Calculated properties

| Compound | Space group | Case | Method | Result |
|---|---|---|---|---|
| monoclinic Cu2GeS3 | Cc | +1.12% shear strain between [001] and [010] | DFT (PBEsol) | total energy per atom referenced to zero strain 0.265 meV per atom; σ_shear 0.424 GPa |
| tetragonal K₂Mg₂SbBi | I4̄m2 | - | r2SCAN meta-GGA | relative energy vs. P4mm ordering -0.323 meV per atom |